1. RbNaMoS4 (P21/m): r²SCAN+rVV10 formation energy relative to the convex hull 33 meV per atom, E_coh 3.93 eV atom⁻¹, density 2.90 g/cm³
2. Co2 Sc1 Si4 (Pnma): DFT (r2SCAN) ωp 3.24 eV, rms band velocity at the Fermi level 4.70 ×10⁵ m/s, ρλ 23.0 ×10⁻¹⁶ Ω m², lowest free-carrier plasma energy 1.73 eV, maximum Drude plasma frequency 4.86 eV, ρλ along the most favorable axis 10.7 ×10⁻¹⁶ Ω m²
3. ZnH₄C₄O₄ (C2): DFT (r2SCAN) ΔEf -0.81 eV atom⁻¹
4. CsLi2TlBr6 (P1): r²SCAN+rVV10 shifted to the HSE06 gap calculated absorption onset relative to the band gap 0.06 eV, threshold energy for direct absorption of 10 per micrometer 2.92 eV, direct optical absorption coefficient α at λ = 589 nm 0.00 per μm, ideal solar cell efficiency for a 0.5 μm thick absorber with direct absorption only 11.9 %
5. Al8 Sc1 Y3 (P3m1): DFT (r2SCAN) C11 182 GPa, C12 36.9 GPa, C13 48.2 GPa, C33 151 GPa, C44 70.2 GPa, C14 -1.0 GPa
6. Br8 Cu2 Pd1 Tl3 (P3̄m1): r²SCAN+U+rVV10 calculated band gap Eg 0.00 eV
7. Ag2 Au1 Pd1 (I4/mmm): DFT (r2SCAN) ωp 7.00 eV, rms band velocity at the Fermi level 10.5 ×10⁵ m/s, ρλ 11.2 ×10⁻¹⁶ Ω m², lowest free-carrier plasma energy 6.99 eV, maximum Drude plasma frequency 7.00 eV, ρλ along the most favorable axis 11.1 ×10⁻¹⁶ Ω m²
8. Cu1 Rh1 Yb1 (Imma): DFT (r2SCAN) ρλ figure of merit along the worst transport axis 15.0 ×10⁻¹⁶ Ω m²
9. NaNbO2F2 (P21/c): DFT (r2SCAN) C44 35.8 GPa, C55 20.9 GPa, C66 5.5 GPa, C15 0.1 GPa, C25 8.8 GPa, C35 -4.5 GPa
10. Co1 Ni1 Y2 (P2₁/m): DFT (r2SCAN) electronic DOS at the Fermi energy 0.53 per eV per atom
11. Ba3 Ge2 Sn4 (C2/m): DFT (r2SCAN) volume per atom 33.3 Å³ per atom
12. Rb8Ru3O8 (C2/m): r²SCAN+rVV10 ΔEf -1.25 eV atom⁻¹
13. Au1 Pd1 Pt1 Sn1 (F4̄3m): DFT (r2SCAN) calculated band gap Eg 0.00 eV
14. O2 Sb2 Sr2 Te3 (C2/m): r²SCAN+rVV10 shifted to the HSE06 gap static refractive index n(0) 3.91, high-frequency dielectric constant ε∞ 15.3, n(589 nm) 3.99, birefringence in the long-wavelength limit 2.048, optical birefringence at 589 nm 2.600, threshold energy for direct absorption of 1 per micrometer 1.07 eV
15. Ba5Zn2 (C2/c): DFT (r2SCAN) Bader volume averaged over Ba sites 44.1 Å3, Bader volume averaged over Zn sites 54.9 Å3
16. Ba1 Ir1 Rh1 Sb2 (I4̄m2): r²SCAN+rVV10 wavelength at the reflectance minimum 450 nm, reflectance at the dip 37 %
17. Au3 Ca2 Cu1 Ge4 (P4̄m2): DFT (r2SCAN) calculated energy gap including spin-orbit interaction 0.00 eV
18. Tl2MnI2Br2 (C2/m): r²SCAN+U+rVV10 Mn–Br nearest-neighbor distance 2.61 Å, Mn–I nearest-neighbor distance 2.98 Å, Tl–Br nearest-neighbor distance 3.16 Å
19. Ba3 Bi2 In9 (Immm): DFT (r2SCAN) bulk elastic modulus 38 GPa
20. Al1 Cl4 Cu1 (Pna2₁): r²SCAN+rVV10 Cu 3d electron count per atom (filled states) 9.9, centroid of the occupied Cu 3d PDOS (E_VBM = 0) -0.39 eV, Al 3p electron count per atom (filled states) 1.5, Cl 3p electron count per atom (filled states) 5.5, centroid of the occupied Cl 3p PDOS (E_VBM = 0) -4.12 eV
21. Ba1 In2 Sn3 (C2/m): DFT (r2SCAN) interband imaginary permittivity ε″ at 0.5 eV 89, interband imaginary permittivity ε″ at 0.75 eV 72, interband imaginary permittivity ε″ at 1 eV 61, interband imaginary permittivity ε″ at 1.25 eV 54, interband imaginary permittivity ε″ at 1.5 eV 42, interband imaginary permittivity ε″ at 2 eV 27
22. Ga1 O1 Sc4 Zn1 (Cmcm): DFT (r2SCAN) volume per atom 18.3 Å³ per atom
23. Ag4 Ge3 Mg1 Sr2 (P4̄m2): DFT (r2SCAN) calculated band gap Eg 0.00 eV
24. Co1 Li1 N2 Sr2 (P4₂/mnm): DFT (r2SCAN) total magnetic moment per atom 0.33 μB/atom